Calculations on Ta5MoC3N3 [Imm2] with PBE yield a density of states within about 0.4 eV of the Fermi level of 0.261 states/eV per atom. Calculations on LaZn3Si2 [P6/mmm] (started as P63/mcm) with PBE yield a density of states within about 0.4 eV of the Fermi level of 0.464 states/eV per atom. Calculations on NbO$_{8}$Ti$_{3}$ [C2/m, monoclinic] with PBE (remark: doubtful) yield a density of states within about 0.4 eV of the Fermi level of 0.358 states/eV per atom and a spin polarisation near the Fermi level of 22.90 %. With PBEsol, we obtain for TiMoN [Fdd2] a density of states within about 0.4 eV of the Fermi level of 0.718 states/eV per atom and an energy relative to the Imma order of -0.892 meV/atom. With PBE, we obtain for BaCu$_{3}$O$_{12}$Ru$_{4}$ [Im$\bar{3}$, cubic] a density of states within about 0.4 eV of the Fermi level of 0.746 states/eV per atom, a spin polarisation near the Fermi level of 0.90 % and a largest spin moment on one atom of 0.516 μB. With PBE+D3(BJ), we obtain for BrCu$_{2}$Sb [P3m1, trigonal] (external pressure of 0.5 GPa) a density of states within about 0.4 eV of the Fermi level of 0.405 states/eV per atom. With PBE+D3(BJ), we obtain for BiC$_{2}$V [P3m1, trigonal] a density of states within about 0.4 eV of the Fermi level of 0.423 states/eV per atom. Calculations on B$_{3}$Ga$_{2}$InP$_{6}$ [P3m1, trigonal] with rev-vdW-DF2 yield a density of states within about 0.4 eV of the Fermi level of 0.280 states/eV per atom. Calculations on MnMoP$_{2}$ [P$\bar{6}$m2, hexagonal] (external pressure of 3 GPa) with SCAN yield a density of states within about 0.4 eV of the Fermi level of 0.406 states/eV per atom and a largest spin moment on one atom of 2.227 μB. Calculations on NiSi$_{8}$Ti$_{7}$ [Pm, monoclinic] ((001) biaxial strain, ε = -2.4%) with LDA yield a density of states within about 0.4 eV of the Fermi level of 0.544 states/eV per atom. With r²SCAN+rVV10, we obtain for TaTi3Se8 [P-3m1] a density of states within about 0.4 eV of the Fermi level of 0.325 states/eV per atom. Calculations on CuRh2O4 [Fd-3m] (-0.75% uniaxial strain along [110]) with AM05 (remark: doubtful) yield a density of states within about 0.4 eV of the Fermi level of 0.656 states/eV per atom and a spin polarisation near the Fermi level of -16.05 %.